Computed values

According to r2SCAN meta-GGA, MoRh8 (I4/mmm) (-3% biaxial strain in the (001) plane) has a unit-cell parameter a of 7.861 Å, a unit-cell edge length c of 3.928 Å, a ρ_calc of 12.58 g cm⁻³, an average distance from each atom to its closest neighbor of 2.589 Å, a minimum first-shell coordination distance d_min of Mo of 2.597 Å and a longest center-to-vertex distance in the Mo coordination polyhedron of 2.680 Å.

According to r2SCAN meta-GGA, Zr5Ge3 (P63/mcm) (biaxial ε_∥ = +2%, (0001) plane) has a unit-cell parameter a of 8.239 Å, a unit-cell edge length c of 5.574 Å, a ρ_calc of 6.831 g cm⁻³, an average distance from each atom to its closest neighbor of 2.798 Å, a minimum first-shell coordination distance d_min of Zr of 2.787 Å and a longest center-to-vertex distance in the Zr coordination polyhedron of 3.656 Å. Experiment gives unstrained Zr5Ge3 (D8_8, P63/mcm) a = 7.99, c = 5.59 Å. Experiment gives unstrained Zr5Ge3 (Mn5Si3 type, P63/mcm) a density of 7.29 g/cm³ (x-ray density).

According to HSE06 hybrid DFT, MgZn2SSe2 (Imm2) has a unit-cell parameter a of 4.013 Å, a unit cell dimension b of 4.031 Å, a unit-cell edge length c of 17.09 Å, a ρ_calc of 4.146 g cm⁻³ and an average distance from each atom to its closest neighbor of 2.438 Å.

According to r2SCAN meta-GGA, Ba2AgAu4Sb3 (P-4m2) (uniaxial strain ε = +2.25% along [110]) has a unit-cell parameter a of 4.886 Å, a unit-cell edge length c of 10.95 Å, a ρ_calc of 9.759 g cm⁻³, an average distance from each atom to its closest neighbor of 2.932 Å, a minimum first-shell coordination distance d_min of Ag of 2.789 Å and a longest center-to-vertex distance in the Ag coordination polyhedron of 2.789 Å.